Simulation summary

triclinic NbTeSeI2 (space group P1) by r2SCAN+D4 -> energy of formation -0.58 eV/atom
trigonal NbTaHfC3 (space group P3m1) by r2SCAN meta-GGA -> energy of formation -0.83 eV/atom
monoclinic V3Cr2Sc3Co4O16 (space group P2) by r2SCAN meta-GGA -> energy of formation -2.51 eV/atom
Bi8Ga14HfRuO36 (space group P2) by r2SCANh -> energy of formation -1.87 eV/atom
Na2Sr(O2)2 (space group I-42d) by r2SCAN meta-GGA -> energy of formation -1.54 eV/atom
tetragonal SiAs2Te4 (space group P42/m) by r2SCAN+rVV10 -> energy of formation 0.03 eV/atom
BaCu2Si (space group Pmmn) by r2SCAN meta-GGA -> energy of formation -0.29 eV/atom
trigonal Ti3O (space group P-31c) by r2SCAN+rVV10 -> energy of formation -1.56 eV/atom